Calculated properties

formula & space group & theory & formation energy [eV per atom] \\
\hline
monoclinic V2CuAgO6 & #15 & r²SCAN & -1.9 \\
rhombohedral Co4MnVSi2 & #166 & r²SCAN & -0.5 \\
monoclinic PdRbP & #12 & r²SCAN+rVV10 & -0.5 \\
monoclinic C21H14N2O & #4 & r²SCAN+rVV10 & 0.0 \\
cubic He & #225 & r²SCAN+rVV10 & 0.0 \\
CaPd2Ag10 & Fmmm & r²SCAN & -0.1 \\
hexagonal Al3Sc3C2O5 & #194 & r²SCAN & -2.5 \\
tetragonal Al7AuCa2 & #115 & r²SCAN & -0.3 \\
Ir3PtGe4 & Pm & r²SCAN & -0.4 \\
cubic Co21MnMoB6 & #216 & r²SCAN & -0.1 \\
triclinic TiRb2SeS2 & #2 & r²SCAN+rVV10 & -1.5 \\
triclinic CsGeNbS5 & #2 & r²SCAN+rVV10 & -1.0 \\